Computed values

BaCaY2Te5 (Cmcm) / r2SCAN+rVV10 / volume per atom 34.7 Å^3/atom
Cr4F11 (C2/c) / r²SCAN / maximum local magnetic moment 2.75 μB / μ$_{0M}$ 0.00 T / energy of the lowest non-ferromagnetic order relative to the ferromagnetic state -95 meV per magnetic atom
Zr3BeSi3 (Imm2) / r²SCAN / crystal density 5.32 g/cm3 / decomposition energy ΔE$_d$ (compound minus competing phases) 46 meV per atom / E$_{coh}$ per atom 5.83 eV atom⁻¹ / total density of states (TDOS) at E$_F$ 0.20 per eV per atom
Nd3Tm3AuBi2 (P-62m) / r²SCAN (remark: 4f moments left out) / maximum local magnetic moment 0.40 μB / μ$_{0M}$ 0.22 T / magnitude of the spin polarization at the Fermi level 38 % / energy of the lowest non-ferromagnetic order relative to the ferromagnetic state 30 meV per magnetic atom